C1 Cr1 Fe1 Ga1 (No. 164) was studied in r2SCAN, where its largest sphere-integrated spin magnetic moment equals 2.01 Bohr magnetons.